According to r²SCAN, ScAgF4 (P21/c) has a calculated direct gap Eg,dir of 2.779 eV. According to PBEsol, a (100) slab of AgAlTe₂ (silver aluminium telluride) (Pmn2₁) (8.8 Å film) has a calculated direct gap Eg,dir of 1.344 eV. Measurements on bulk AgAlTe2 (chalcopyrite, I-42d) find a band gap of 2.27 eV (300 K). At the HSE06 level, a (100) slab of Cs₂TiBr₅I (I4mm) (15.3 Å film) shows a calculated direct gap Eg,dir of 2.442 eV. According to HSE06, Pb₄SnSSe₄ (C2/m) has a calculated direct gap Eg,dir of 0.542 eV. At the HSE06 level, a (110) slab of Zn₂OS (I4̄2d) (5.2 Å film) shows a calculated direct gap Eg,dir of 3.189 eV. At the HSE06 level, a (100) slab of RuIr₂Cu₂Al₄ (I4̄m2) (4.0 Å film) (remark: doubtful) shows a calculated direct gap Eg,dir of 0.297 eV. At the LDA level, Cd₃O₂Cl₂ (P2₁/c) shows a calculated direct gap Eg,dir of 1.172 eV. According to PBEsol, a (010) slab of Pb₂Sn₂HgS₅ (Cm) (8.3 Å film) has a calculated direct gap Eg,dir of 0.999 eV. According to PBEsol, a (100) slab of CaB₂C₂ (I4/mcm) (8.0 Å film) has a calculated direct gap Eg,dir of 1.776 eV. At the r2SCAN-L level, Na₃BrI₂ (I4/mmm) shows a calculated direct gap Eg,dir of 4.234 eV. At the r²SCAN level, a (010) slab of Cu₂HgGeSSe₃ (Cm) (8.0 Å film) shows a calculated direct gap Eg,dir of 1.235 eV. At the LDA level, KSrSb (P6₃/mmc) shows a calculated direct gap Eg,dir of 0.305 eV.